{"compound": "Ga4AlN2As3", "space_group": "R3m", "method": "r2SCAN meta-GGA", "density of states within about 0.2 eV of the Fermi energy [states/eV per atom]": 0.080}